| Formula | System | Method | Remark | Mean internuclear distance r of the bonds taking part in the stretch [Å] | Cartesian force constant of the bonded pair projected onto the bond axis [eV/Å²] | H···O hydrogen bond distance [Å] |
|---|---|---|---|---|---|---|
| α-quartz SiO₂(0001) with a geminal silanol density of 9.7 nm⁻² | band of the O-H stretch of hydrogen-bonded OH bonded to Si (3 modes per cell) at the reacting site after the step O-H* + HfCl4 → O-HfCl3* + HCl, 1.4 nm² per periodic cell | r²SCAN+rVV10 | the product may have lower forms | 0.983 | 39.5 | 1.74 |